Simulation summary

Compound & Symmetry & System & Theory & Remark & Formation energy [eV] & lab value \\
\hline
Si-XII & - & neutral single vacancy ($\mathrm{V_{Si}}$) (site 1 of 2), vs. pure elements, 32 atoms/cell & GGA-PBE & - & 2.43 & - \\
rhombohedral CoNiSi$_{4}$ & R-3m, No. 166 & neutral interstitial oxygen ($\mathrm{O_{i}}$), vs. pure elements, 24 atoms/cell & GGA-PBEsol & doubtful & -0.39 & - \\
trigonal Ga$_{2}$SeS & P-3m1, No. 164 & neutral gallium-site vacancy ($\mathrm{V_{Ga}}$) (next to 1 Ga and 3 Se), vs. pure elements, 32 atoms/cell & PBE+D4 & doubtful: it includes the strain energy of another functional's geometry & 2.92 & - \\
rhombohedral ZrSiC$_{2}$ & R3m, No. 160 & neutral zirconium antisite on the silicon site ($\mathrm{Zr_{Si}}$), vs. pure elements, 28 atoms/cell & DFT-LDA & doubtful: it includes the strain energy of another functional's geometry & -0.46 & - \\
Ir & - & neutral single vacancy ($\mathrm{V_{Ir}}$), vs. pure elements, 27 atoms/cell & TPSS & doubtful: it includes the strain energy of another functional's geometry & 2.54 & Ir (Fm-3m): vacancy formation energy = 1.97 eV \\
WCrO4 & P-421m & neutral Li interstitial, 24-atom cell, from the pure elements & GGA-PBEsol & - & -0.95 & - \\
trigonal In$_{3}$GaN$_{4}$ & P3m1, No. 156 & neutral nitrogen-site vacancy ($\mathrm{V_{N}}$) (site 2 of 4), vs. pure elements, 32 atoms/cell & GGA-PBE & - & 1.21 & - \\
Al2Cu & P-3m1 & neutral C interstitial, 27-atom cell, Al-rich & r²SCAN & doubtful: it includes the strain energy of another functional's geometry & 1.51 & - \\
orthorhombic Li$_{2}$MnF$_{4}$ & Cmmm, No. 65 & neutral manganese antisite on the lithium site ($\mathrm{Mn_{Li}}$), vs. pure elements, 28 atoms/cell & GGA-PBEsol & - & 4.84 & - \\
AuCu3-type YIn$_{3}$ & Pm-3m, No. 221 & neutral indium antisite on the yttrium site ($\mathrm{In_{Y}}$), 32-atom host supercell, In-rich regime & PET-OMAD-S (machine-learned potential) & - & 0.69 & - \\
cubic Zr$_{3}$TiN$_{4}$ & Pm-3m, No. 221 & neutral titanium antisite on the zirconium site ($\mathrm{Ti_{Zr}}$), vs. pure elements, 32 atoms/cell & GGA-PBEsol & - & 0.27 & - \\
Mg4SnSi3N8 & C2 & neutral Mg-on-Si antisite (site 2 of 2), 32-atom cell, from the pure elements & PBE+D3(BJ) & doubtful: it includes the strain energy of another functional's geometry & 5.12 & - \\
sphalerite-type CdSe & - & neutral selenium-site vacancy ($\mathrm{V_{Se}}$), 32-atom host supercell, Se-rich regime & r²SCAN & - & 3.24 & - \\
rhombohedral Li$_{8}$PbO$_{6}$ & R-3, No. 148 & neutral oxygen-site vacancy ($\mathrm{V_{O}}$), vs. pure elements, 30 atoms/cell & MACE-MPA-0 (machine-learned potential) & - & 3.47 & - \\
Ga2AlP3 & P3m1 & neutral Ga vacancy (site 3 of 4), 48-atom cell, from the pure elements & GGA-PBEsol & doubtful & 4.21 & - \\
Ge7Si3 & Cm & neutral Ge vacancy (site 1 of 7), 30-atom cell, Ge-rich & r²SCAN & doubtful: it includes the strain energy of another functional's geometry & 2.83 & - \\